* dissociation of adsorbed CHCHCHCHC to adsorbed CHCHC and C2H2 on Si-terminated HfSi(210) (lattice constants b < c < a): rev-vdW-DF2 (remark: this method missed its lab check; a much lower path may exist) reaction barrier measured from the adsorbed reactant 1.60 eV
* surface reaction MoO2F2_ads → MoOF2_ads + O_ads on Mo(110) with 14.3 × 10¹⁴ cm⁻² of preadsorbed Zn, 1.12 nm² surface supercell: rev-vdW-DF2 (remark: this method missed its lab check on clean surfaces' barriers; the barrier may be too high, as the path starts above the reactants' lowest state) reaction barrier measured from the adsorbed reactant 1.49 eV, saddle-point energy with respect to the gaseous reactant 0.37 eV
* reaction Al(CH3)2Cl* → Al(CH3)Cl* + CH3* on Al-terminated RuAl(100) precovered with 3.1 (Cp) per nm², 1.61 nm² surface supercell: optB88-vdW//rev-vdW-DF2 (remark: the same calculation in rev-vdW-DF2 missed its lab check on clean surfaces' barriers; the saddle has no imaginary mode on a rigid slab) reaction barrier measured from the adsorbed reactant 1.14 eV
* the reaction CH2CHCH2* → CH2CHCH* + H* on Ir(100): RPBE//rev-vdW-DF2 reaction barrier measured from the adsorbed reactant 0.38 eV
* the reaction Hf(NH3)F* → Hf(NH2)F* + H* on Hf/N-terminated HfN(100): r²SCAN+rVV10//rev-vdW-DF2 (remark: the same calculation in rev-vdW-DF2 missed its lab check; the barrier may be too low, as DFT didn't follow the whole path) reaction barrier measured from the adsorbed reactant 0.14 eV
* the reaction cyclo[CH(O)CHCHCHCHCH]* → C6H6* + O* on Rh(100): optB88-vdW//rev-vdW-DF2 (remark: the same calculation in rev-vdW-DF2 missed its lab check) reaction barrier measured from the adsorbed reactant 0.34 eV
* SiH2I2* → SiH2I* + I* on Si-terminated NiSi2(111) with 15.6 Si/nm² preadsorbed, 1.15 nm² surface supercell: rev-vdW-DF2 (remark: this method missed its lab check on clean surfaces' barriers) reaction barrier measured from the adsorbed reactant 0.37 eV, saddle-point energy with respect to the gaseous reactant -0.12 eV, change in apparent activation energy relative to the clean surface, both measured from the gas phase 0.18 eV
* bond scission of adsorbed CH2C(CH2)N that gives CH2CN* and CH2* on the Al-terminated (100) surface of NiAl: optB88-vdW//rev-vdW-DF2 (remark: the same calculation in rev-vdW-DF2 missed its lab check) reaction barrier measured from the adsorbed reactant 2.44 eV
* splitting of surface-bound CH3CH2CH2 into surface-bound CH3CHCH2 and one hydrogen adatom on the silicon/titanium-terminated (131) face of C54 TiSi2 (a-axis shortest, c-axis longest): r²SCAN+rVV10//rev-vdW-DF2 (remark: the same calculation in rev-vdW-DF2 missed its lab check) reaction barrier measured from the adsorbed reactant 0.78 eV
* reaction cyclo[CH2CH2CHCHCH]* → CpH* + H* on Si-terminated ZrSi2(021) (axes c < a < b): optB88-vdW//rev-vdW-DF2 (remark: the same calculation in rev-vdW-DF2 missed its lab check) reaction barrier measured from the adsorbed reactant 1.17 eV
* reaction HCl* → Cl* + H* on Al/Cu-terminated θ-CuAl2(101): RPBE//rev-vdW-DF2 reaction barrier measured from the adsorbed reactant 0.17 eV, saddle-point energy with respect to the gaseous reactant 0.19 eV
* the reaction Si3H8* → SiH3SiH2SiH2* + H* on Si-terminated tetragonal MoSi2(112) precovered with 2.4 (CH3)3CN per nm², 1.65 nm² cell: RPBE//rev-vdW-DF2 (remark: the reactant is unbound in this method, so this means little) reaction barrier measured from the adsorbed reactant 1.40 eV